Within PBEsol, the (110) facet of PtAgCu<sub>2</sub> (space group No. 25) (6.6 Å film) (remark: doubtful) is found to have a density of states within about 0.2 eV of the Fermi energy of 0.383 states/eV per atom.

Within optB86b-vdW, the (010) surface of ZrTiN2 (space group Pmmn) (4.5 Å film) is found to have a density of states within about 0.2 eV of the Fermi energy of 0.513 states/eV per atom.

Within PBE, the (001) surface of MnNi2Ge2 (space group Cmcm) (14.9 Å film) is found to have a density of states within about 0.2 eV of the Fermi energy of 0.568 states/eV per atom, a spin polarization near the Fermi level of 1.44 % and a largest on-site spin moment of 3.297 μB.

A sheet of TiS2 (space group P-3m1) (3 layers) was studied in PBE+D3(BJ) (remark: doubtful), where its density of states within about 0.2 eV of the Fermi energy equals 0.150 states/eV per atom.

The (001) facet of Nb<sub>2</sub>W (space group No. 69) (13.7 Å film) was studied in PBE, where its density of states within about 0.2 eV of the Fermi energy equals 0.911 states/eV per atom.

Within PBE, the (11-20) facet of Hf<sub>3</sub>TiC<sub>4</sub> (space group No. 166) (8.0 Å film) is found to have a density of states within about 0.2 eV of the Fermi energy of 0.398 states/eV per atom.

Within optB86b-vdW, Sn<sub>2</sub>Si<sub>3</sub>C<sub>2</sub>Ge<sub>3</sub> (space group No. 160) is found to have a density of states within about 0.2 eV of the Fermi energy of 0.195 states/eV per atom.

The (110) surface of TiNbRu2 (space group P4/mmm) (4.3 Å film) was studied in LDA, where its density of states within about 0.2 eV of the Fermi energy equals 0.852 states/eV per atom.

Within r2SCAN, a nanosheet of NbWSe<sub>4</sub> (space group No. 12) (2 layers) is found to have a density of states within about 0.2 eV of the Fermi energy of 0.492 states/eV per atom.

TaGe<sub>2</sub>Sb (space group No. 160) was studied in PBE, where its density of states within about 0.2 eV of the Fermi energy equals 0.547 states/eV per atom and its avg. Fermi velocity v<sub>F</sub> equals 3.902 10⁵ m/s.

The (110) facet of InLiO (space group No. 123) (8.6 Å film) was studied in PBE, where its density of states within about 0.2 eV of the Fermi energy equals 0.163 states/eV per atom.

Within PBE, a (001) film of NiSi (about 8 Å thick, with Pd for the outermost Ni) is found to have a density of states within about 0.2 eV of the Fermi energy of 0.411 states/eV per atom.

Hf<sub>2</sub>Ti<sub>2</sub>C<sub>3</sub>N (space group No. 166) was studied in PBEsol, where its density of states within about 0.2 eV of the Fermi energy equals 0.235 states/eV per atom.

A nanosheet of 1T-niobium disulfide (2 layers) was studied in r2SCAN, where its density of states within about 0.2 eV of the Fermi energy equals 0.564 states/eV per atom.

Within PW91, Na (sodium) (space group No. 223) is found to have a density of states within about 0.2 eV of the Fermi energy of 0.465 states/eV per atom.

Ni<sub>3</sub>Cu (space group No. 139) was studied in PBE, where its density of states within about 0.2 eV of the Fermi energy equals 1.247 states/eV per atom, its avg. Fermi velocity v<sub>F</sub> equals 2.112 10⁵ m/s, its spin polarization near the Fermi level equals -68.40 % and its largest on-site spin moment equals 0.557 μB.

Within r2SCAN+rVV10, the (0001) facet of Co<sub>3</sub>Si (space group No. 194) (5.9 Å film) is found to have a density of states within about 0.2 eV of the Fermi energy of 1.310 states/eV per atom.

Within PBEsol, a (100) film of CoCu4 (about 7 Å thick ({211} on the underlying cubic axes), with Ru for the outermost Cu) is found to have a density of states within about 0.2 eV of the Fermi energy of 0.935 states/eV per atom, a spin polarization near the Fermi level of -26.84 % and a largest on-site spin moment of 1.504 μB.

Within vdW-DF-cx, a sheet of TiSnSe4 (space group C2/m) (1 layer) is found to have a density of states within about 0.2 eV of the Fermi energy of 0.210 states/eV per atom.

Within PBE, the (110) surface of Fe2CoNi (space group P4/mmm) (6.2 Å film) is found to have a density of states within about 0.2 eV of the Fermi energy of 0.960 states/eV per atom, a spin polarization near the Fermi level of -58.21 % and a largest on-site spin moment of 2.930 μB.

Within r2SCAN, a nanosheet of TiSnS<sub>2</sub>Se<sub>2</sub> (space group No. 12) (1 layer) is found to have a density of states within about 0.2 eV of the Fermi energy of 0.181 states/eV per atom.

The (100) surface of Ti4CN (space group I-4m2) (6.2 Å film) was studied in LDA, where its density of states within about 0.2 eV of the Fermi energy equals 0.761 states/eV per atom.

Within optB88-vdW, a slab cut parallel to the (0001) plane of Fe (iron) (about 10 Å thick, with Co for the outermost Fe) (remark: doubtful) is found to have a density of states within about 0.2 eV of the Fermi energy of 1.144 states/eV per atom, a spin polarization near the Fermi level of 1.43 % and a largest on-site spin moment of 1.446 μB.

The (110) facet of LiPdAgIn (space group No. 216) (9.0 Å film) was studied in PBE, where its density of states within about 0.2 eV of the Fermi energy equals 0.453 states/eV per atom.